crystal	space group	case	functional	remark	ΔE_f [eV]
Hf1 Pt4 S2 Se8	P-3m1	neutral Se-site vacancy (VSe) (site 4 of 4), 45-atom simulation cell, with respect to the elemental phases	HSE06+D3(BJ)	doubtful: it includes the strain energy of another functional's geometry	2.44
La-Sc-Zn compound LaScZn₄	F-43m	neutral Sc antisite on the La site (ScLa), 24-atom simulation cell, with respect to the elemental phases	MS0	doubtful: it includes the strain energy of another functional's geometry	-0.01
In3AlN2P2	Amm2	neutral Al vacancy, 32-atom cell, from the pure elements	DFT (r2SCAN)	-	3.81
tungsten diphosphide	C2/m	neutral native W interstitial (Wᵢ), 36-atom supercell, P-rich conditions	DFT (r2SCAN)	-	5.33
Y-Co-In compound Y₃Co₃In	Cmcm	neutral Y antisite on the Co site (YCo) (next to 1 Co), 42-atom simulation cell, with respect to the elemental phases	r2SCAN+rVV10	doubtful: it includes the strain energy of another functional's geometry	1.29
cadmium(II) oxide	P6₃mc	neutral native Cd interstitial (Cdᵢ), 32-atom supercell, O-rich conditions	hybrid DFT (HSE06)	doubtful: it includes the strain energy of another functional's geometry	4.74
La-Fe-Al compound LaFeAl₁₁	P-1	neutral Al-site vacancy (VAl) (next to 8 Al and 2 Fe), 26-atom simulation cell, with respect to the elemental phases	OFR2	doubtful: it includes the strain energy of another functional's geometry	0.69
hafnium zirconium nitride HfZr₂N	Cmc2₁	neutral N-site vacancy (VN), 32-atom simulation cell, with respect to the elemental phases	MACE-MPA-0 (machine-learned potential)	-	3.88
Ca-Zn compound CaZn	Cmcm	neutral native Ca interstitial (Caᵢ), 24-atom supercell, Ca-rich conditions	SOGGA11	doubtful: it includes the strain energy of another functional's geometry	2.91
magnesium rhodium aluminum silicide Mg₃RhAl₃Si₂	P31m	neutral Si antisite on the Mg site (SiMg), 54-atom simulation cell, with respect to the elemental phases	SCAN	doubtful: it includes the strain energy of another functional's geometry	1.29
Ti-Ru-Ni-Al compound TiRuNiAl	F-43m	neutral Ti antisite on the Ni site (TiNi), 32-atom simulation cell, with respect to the elemental phases	hybrid DFT (HSE06)	doubtful: it includes the strain energy of another functional's geometry	0.63
strontium calcium silicide SrCaSi	F-43m	neutral Ca antisite on the Sr site (CaSr), 24-atom simulation cell, with respect to the elemental phases	DFT (LDA)	doubtful: it includes the strain energy of another functional's geometry	0.00
scandium lead zirconium oxide Sc₂PbZrO₆	R3	neutral O-site vacancy (VO) (site 1 of 2), 30-atom simulation cell, with respect to the elemental phases	vdW-DF	doubtful: it includes the strain energy of another functional's geometry	6.65
S1 Se3 Zn4	I-42m	neutral Se-site vacancy (VSe) (site 1 of 2), 32-atom simulation cell, with respect to the elemental phases	N12	doubtful: it includes the strain energy of another functional's geometry	3.57
Sr-Mg-Au compound SrMg₆Au₄	P-6m2	neutral Mg antisite on the Au site (MgAu) (9-fold site), 33-atom simulation cell, with respect to the elemental phases	rev-vdW-DF2	doubtful: it includes the strain energy of another functional's geometry	2.63
lanthanum gold arsenide LaAuAs	P3m1	neutral As antisite on the Au site (AsAu), 27-atom simulation cell, with respect to the elemental phases	DFT (r2SCAN)	doubtful: a reported test of magnetic order or of stability may not show what is said of it	0.23
germanium phosphide	-	neutral P-site vacancy (VP) in a sheet, 48-atom supercell, P-rich conditions	MACE-MPA-0 (machine-learned potential)	-	0.91
Mo3 S4 Se4 W1	P-6m2	neutral Se-site vacancy (VSe) (next to 3 Mo), 36-atom simulation cell, with respect to the elemental phases	PET-MAD-S 1.6+D3(BJ) (machine-learned potential)	-	2.49
hafnium zirconium titanium sulfide Hf₂Zr₂TiS₁₀	Cm	neutral S-site vacancy (VS) (site 10 of 10), 30-atom simulation cell, with respect to the elemental phases	r2SCAN+D3(BJ)	-	3.75
C1 Si4 Sn1	Imm2	neutral Si-site vacancy (VSi) (site 2 of 4), 30-atom simulation cell, with respect to the elemental phases	DFT (LDA)	doubtful: it includes the strain energy of another functional's geometry	0.43
Cd1 S2 Se1 Zn2	P6₃mc	neutral Se-site vacancy (VSe), 48-atom simulation cell, with respect to the elemental phases	PBEsol+D3(BJ)	doubtful: it includes the strain energy of another functional's geometry	3.75
Ge8 Si7 Sn1	Amm2	neutral Sn antisite on the Si site (SnSi) (site 2 of 4), 32-atom simulation cell, with respect to the elemental phases	PET-MAD-S 1.6 (machine-learned potential)	-	0.31
Ca3TaO6	R-3	neutral Ta vacancy (site 2 of 2), 40-atom cell, from the pure elements	DFT (r2SCAN)	-	12.09
calcium tin bromide CaSnBr₄	C2/m	neutral native Ca interstitial (Caᵢ), 36-atom simulation cell, with respect to the elemental phases	r2SCAN+rVV10	-	-2.08
Ba1 O6 Os1 Te1	P312	neutral O-site vacancy (VO), 27-atom simulation cell, with respect to the elemental phases	DFT-PBEsol	-	3.02
strontium ruthenium cobalt silicide Sr₂RuCoSi₂	P-4m2	neutral Sr-site vacancy (VSr), 24-atom simulation cell, with respect to the elemental phases	SevenNet-l3i5 (machine-learned potential)	-	1.80
Nb-Ru compound Nb₂Ru	P-3m1	neutral Nb-site vacancy (VNb) (next to 3 Nb and 5 Ru), 54-atom supercell, Ru-rich conditions	DFT (r2SCAN)	-	2.75
Ba-Rh-Ag compound Ba₈Rh₃Ag	R-3m	neutral Ag antisite on the Rh site (AgRh), 24-atom simulation cell, with respect to the elemental phases	DFT (r2SCAN)	-	0.11
Ba-Ga-Sn compound Ba₂Ga₃Sn₅	P-4m2	neutral Sn-site vacancy (VSn) (site 3 of 4), 30-atom simulation cell, with respect to the elemental phases	DFT (r2SCAN)	-	-0.08
C1 Si1 V3	Pnma	neutral C-site vacancy (v_C), 40-atom simulation cell, with respect to the elemental phases	DFT (r2SCAN)	-	2.06
Ag2 Ba1 Ge1 S4	I222	neutral S-site vacancy (VS), 32-atom simulation cell, with respect to the elemental phases	DFT (r2SCAN)	-	2.00
Fr-Rb-Au compound FrRb₂Au₃	P4/mmm	neutral Au-site vacancy (VAu) (next to 6 Au and 8 Rb), 24-atom simulation cell, with respect to the elemental phases	PET-MAD-S 1.6+D3(BJ) (machine-learned potential)	-	0.16